DFT results

formula  system  theory  remark  log10 of the equilibrium fractional coverage by the intact molecule, ignoring reactions (250 °C)
non-crystalline HfO₂ with 6.7 surface OH groups per square nanometer  diethylzinc adsorbed on a full inhibitor layer of butanethiol (bound by BuSH + OH* → C4H9S* + H2O; 3.3 per nm²), 1.19 nm² supercell, gas pressure 10 Pa  transition-state theory on rev-vdW-DF2//r²SCAN+rVV10  not checked against measurements; one patch of a glass that a learned potential made; with estimated vibrations  -9.9